Calculated properties

| Compound | Space group | Case | Theory | Result | expt. |
|---|---|---|---|---|---|
| Co<sub>5</sub>SnAs<sub>2</sub> | Immm | - | r²SCAN | density 8.776 g/cm3; mean nearest-neighbor separation 2.349 Å; cell parameter a 3.547 Å; b-axis lattice constant 5.482 Å; lattice parameter c 10.96 Å; d<sub>avg</sub> (Co site to first-shell neighbours) 2.580 Å | - |
| CaScPd<sub>2</sub>As<sub>2</sub> | P-3m1 | - | PBEsol | density 6.666 g/cm3; mean nearest-neighbor separation 2.663 Å; cell parameter a 4.325 Å; lattice parameter c 6.885 Å; mean Sc-site bond distance (CN = 12) 2.881 Å | - |
| LaPdSb2 | P4/nmm | - | PBEsol | density 8.169 g/cm3; mean nearest-neighbor separation 2.960 Å; cell parameter a 4.476 Å; lattice parameter c 9.920 Å; mean La-site bond distance (CN = 12) 3.331 Å | - |
| BaZnCd<sub>6</sub> | P4/mmm | - | r²SCAN | density 7.097 g/cm3; mean nearest-neighbor separation 2.911 Å; cell parameter a 4.701 Å; lattice parameter c 9.288 Å; mean Cd-site bond distance (CN = 5) 2.885 Å | - |
| Cu3Ge | I4/mmm | - | PBEsol | density 8.944 g/cm3; mean nearest-neighbor separation 2.583 Å; cell parameter a 3.662 Å; lattice parameter c 7.290 Å; mean Cu-site bond distance (CN = 12) 2.585 Å | - |
| Ba2HfBiO6 | R-3, No. 148 | - | PBEsol | density 8.203 g/cm3; mean nearest-neighbor separation 2.210 Å; cell parameter a 6.028 Å; lattice parameter c 14.63 Å; mean Ba-site bond distance (CN = 6) 2.857 Å | - |
| Sc<sub>3</sub>Ag<sub>2</sub>Hg | P4/mmm | - | r²SCAN | density 7.475 g/cm3; mean nearest-neighbor separation 2.970 Å; cell parameter a 3.439 Å; lattice parameter c 10.35 Å; mean Ag-site bond distance (CN = 8) 2.963 Å | - |
| Ba<sub>3</sub>RuFe<sub>2</sub>Se<sub>9</sub> | P-3m1 | - | PBEsol | density 6.286 g/cm3; mean nearest-neighbor separation 2.644 Å; cell parameter a 6.917 Å; lattice parameter c 8.515 Å; mean Se-site bond distance (CN = 2) 2.450 Å | - |
| Cu<sub>2</sub>SnO<sub>4</sub> | C2/m | - | r²SCAN | density 6.245 g/cm3; mean nearest-neighbor separation 1.918 Å; cell parameter a 11.25 Å; b-axis lattice constant 3.320 Å; lattice parameter c 4.764 Å; β angle of the conventional unit cell 112.2 degrees | - |
| NbW<sub>6</sub>Al | R-3m | - | r²SCAN | density 15.89 g/cm3; mean nearest-neighbor separation 2.724 Å; cell parameter a 4.487 Å; lattice parameter c 21.99 Å; mean Nb-site bond distance (CN = 8) 2.735 Å | - |
| Zr4IrPdP2 | Pm | - | r²SCAN | density 8.283 g/cm3; mean nearest-neighbor separation 2.606 Å; cell parameter a 5.369 Å; b-axis lattice constant 3.774 Å; lattice parameter c 7.636 Å; β angle of the conventional unit cell 109.9 degrees | - |
| Ba<sub>4</sub>Pt | Pm-3m | (001) in-plane biaxial strain of +1.5% | r²SCAN | density 4.673 g/cm3; mean nearest-neighbor separation 3.462 Å; smallest first-neighbour distance of platinum 3.157 Å; longest center-to-vertex distance in the Pt coordination polyhedron 3.236 Å; (001) out-of-plane strain -0.951 % | - |
| VCd12 | Im-3 | - | PBEsol | density 8.512 g/cm3; mean nearest-neighbor separation 2.943 Å; cell parameter a 8.174 Å; mean Cd-site bond distance (CN = 11) 3.056 Å | - |
| Nb<sub>2</sub>CSe<sub>2</sub> | R-3m | - | r²SCAN+D3(BJ) | density 6.825 g/cm3; mean nearest-neighbor separation 2.391 Å; cell parameter a 3.319 Å; lattice parameter c 27.22 Å; mean Se-site bond distance (CN = 3) 2.617 Å | - |
| BiAlO<sub>3</sub> | R-3c | - | HSE06 | density 8.838 g/cm3; mean nearest-neighbor separation 1.999 Å; cell parameter a 5.350 Å; lattice parameter c 12.91 Å; mean Bi-site bond distance (CN = 12) 2.671 Å | BiAlO3 (perovskite, R3c): density = 8.201 g/cm³ (from unit-cell volume) |
| Mn2Ru4SiGe | P4/mmm | - | PBEsol | density 10.01 g/cm3; mean nearest-neighbor separation 2.538 Å; cell parameter a 4.159 Å; lattice parameter c 5.900 Å; mean Ru-site bond distance (CN = 14) 2.718 Å | - |